RPBE on rescaled r2SCAN geometries predicts that Cl trapped at a vacancy of Ta in TaN [P-6m2] (Cl next to 6 N and 7 Ta, including the vacancy's formation, Cl taken from Cl2 gas, removed Ta referred to the pure element) (remark: not checked against measurements) has a solution energy (without zero-point energy) of 6.74 eV and a solution energy (with zero-point energy from r2SCAN) of 6.78 eV.

RPBE on r2SCAN geometries predicts that a Mn-for-P substitution in molybdenum phosphide (MoP) [P-6m2, hexagonal] (element-rich limits at μ_i = μ_i(pure element) or where a vacancy formation energy reaches zero, other compounds neglected) (remark: not checked against measurements) has a solution energy (Mo-rich, Mn from bulk Mn) of 1.69 eV and a solution energy (P-rich, Mn from bulk Mn) of 2.94 eV.

r²SCAN predicts that a Mo-for-Si substitution in titanium monosilicide (TiSi) [Pnma, orthorhombic] (remark: not checked against measurements) has a solution energy (against bulk Mo and bulk Si) of 2.96 eV.

optB86b-vdW on r2SCAN geometries gives a Re-for-Ti substitution in RuTi [Pm-3m, cubic] (element-rich limits at μ_i = μ_i(pure element) or where a vacancy formation energy reaches zero, other compounds neglected) (remark: not checked against measurements; may not be converged with the cell's size) a solution energy (Ru-rich, Re from bulk Re) of 0.87 eV and a solution energy (Ti-rich, Re from bulk Re) of 2.40 eV.

optB86b-vdW on r2SCAN geometries gives a Ti-for-Ta substitution in tantalum diboride (TaB2) [P6/mmm, hexagonal] (remark: not checked against measurements) a solution energy (against bulk Ti and bulk Ta) of -1.65 eV.

r²SCAN gives interstitial Cl in Au [Fm-3m] (most stable site, Cl next to 4 Au, Cl taken from HCl with release of H2) (remark: not checked against measurements; the small cell strains the interstitial, raising its energy) a solution energy (without zero-point energy) of 3.95 eV and a solution energy (with zero-point energy) of 3.95 eV.

PBEsol on r2SCAN geometries predicts that a Li-for-Mo substitution in molybdenum monocarbide (MoC) [P-6m2, hexagonal] (element-rich limits at μ_i = μ_i(pure element) or where a vacancy formation energy reaches zero, other compounds neglected) (remark: not checked against measurements) has a solution energy (Mo-rich, Li from bulk Li) of 3.95 eV and a solution energy (C-rich, Li from bulk Li) of 3.50 eV.

optB86b-vdW on r2SCAN geometries predicts that Nb on Ni's site in Ni2Si [Pnma] (the lowest of the inequivalent sites, rich limits set by the pure elements or spontaneous vacancies, ignoring other compounds) (remark: not checked against measurements) has a solution energy (Ni-rich, Nb from bulk Nb) of 0.90 eV and a solution energy (Si-rich, Nb from bulk Nb) of 0.09 eV.

PBEsol on r2SCAN geometries predicts that an added Hf atom in a-TiB2 (initially placed in the largest voids and relaxed, averaged over sites) (remark: not checked against measurements; a learned potential made the glass; the glass settled further at some sites) has a solution energy (against bulk Hf) of -1.40 eV.

PBEsol on r2SCAN geometries predicts that Sb in an interstitial position in TiAlN2 [I41/amd, tetragonal] (chemically ordered alloy) (remark: not checked against measurements; it pushes an atom of N off its site) has a solution energy (against bulk Sb) of 13.89 eV.

RPBE on r2SCAN geometries gives Cr in an interstitial position in dimolybdenum carbide (Mo2C) [Pbcn, orthorhombic] (remark: not checked against measurements) a solution energy (against bulk Cr) of 4.23 eV.

r²SCAN gives a Na-for-Al substitution in rhodium aluminide (RhAl) [Pm-3m, cubic] (remark: not checked against measurements) a solution energy (against bulk Na and bulk Al) of 2.31 eV.